Calculated properties

Within GGA-PBE, HfTiO4 (Pnc2) (+2.4% biaxial strain parallel to (001)) is found to have a cell volume per atom of 11.9 Å³/atom. BiSbSeTe2 (Cm) was studied in PET-OMat-S+D3(BJ) (machine-learned potential), where its cell volume per atom equals 31.1 Å³/atom.